DFT results

With PBEsol on rescaled r2SCAN geometries, we obtain for a freestanding 0.76 nm (111) film of cobalt monosilicide (space group P213, cubic) (12 atomic layers, inequivalent faces, top face Co-terminated and cut 0.71 Å above the next Si layer, ordered F overlayer of 3 atoms/nm² on the top face, T = 300 K, transport along [1-21]) (remark: not checked against measurements; functionals differ widely on its moments) a ballistic conductance per width of 2.75 G₀/nm, a ballistic conductance per cross-sectional area of 0.280 ×10¹⁵ S/m², a ratio to the bulk's ballistic conductance per area of 3.65, a ratio to the bulk's conductivity (at the same constant relaxation time) of 2.53, a share of the ballistic conductance in the majority spin channel of 43 % and a ratio to the clean film's ballistic conductance (along the same crystal direction) of 0.985.
With r²SCAN, we obtain for a free-standing 0.64 nm thick (111) film of Nb3Al (space group Pm-3n) (9 atomic layers, both faces Al-terminated, 300 K, current along [10-1]) (remark: not checked against measurements) a ballistic conductance per width (Fermi level shifted by -0.2 eV) of 3.61 G₀/nm, a ballistic conductance per width (Fermi level shifted by -0.1 eV) of 3.34 G₀/nm, a ballistic conductance per width (Fermi level shifted by +0.1 eV) of 2.42 G₀/nm and a ballistic conductance per width (Fermi level shifted by +0.2 eV) of 2.27 G₀/nm.
With PBEsol on rescaled r2SCAN geometries, we obtain for a freestanding 1.14 nm (110) film of tungsten disilicide (space group I4/mmm, tetragonal) (5-atomic-layer slab, ordered N adsorption on the top side at a coverage of 5.6 × 10¹⁴ atoms/cm², conduction along [1-10] at 300 K) (remark: not checked against measurements) a ballistic conductance per width of 7.23 G₀/nm, a ballistic conductance per cross-sectional area of 0.493 ×10¹⁵ S/m², a ratio to the bulk's ballistic conductance per area of 3.59, a ratio to the bulk's conductivity (at the same constant relaxation time) of 1.51 and a ratio to the clean film's ballistic conductance (along the same crystal direction) of 1.04.
Calculations on a freestanding 1.05 nm (10-11) film of rhenium (space group P63/mmc, hexagonal) (10 atomic layers thick, both Re surface layers 0.35 Å above the subsurface layer as cut, current in the [1-210] direction at 300 K) with r²SCAN (remark: not checked against measurements) yield a ballistic conductance per width (Fermi level shifted by -0.2 eV) of 16.0 G₀/nm, a ballistic conductance per width (Fermi level shifted by -0.1 eV) of 15.5 G₀/nm, a ballistic conductance per width (Fermi level shifted by +0.1 eV) of 15.1 G₀/nm and a ballistic conductance per width (Fermi level shifted by +0.2 eV) of 16.6 G₀/nm.
Calculations on a freestanding 3.09 nm (100) film of osmium monosilicide (space group Pm-3m, cubic) (conduction along [011] at 300 K, 21 layers of atoms, each face ending in silicon) with PBEsol + non-self-consistent spin-orbit coupling on rescaled r2SCAN geometries (remark: not checked against measurements; functionals differ widely on its moments; run without spin, though it may be magnetic) yield a ballistic conductance per width (Fermi level shifted by -0.2 eV) of 19.0 G₀/nm, a ballistic conductance per width (Fermi level shifted by -0.1 eV) of 17.4 G₀/nm, a ballistic conductance per width (Fermi level shifted by +0.1 eV) of 15.2 G₀/nm and a ballistic conductance per width (Fermi level shifted by +0.2 eV) of 14.3 G₀/nm.